Computed values

Within DFT (PBE), Li7Ag2N3 (R-3m) is found to have a mean atomic volume of 11.8 Å^3/atom.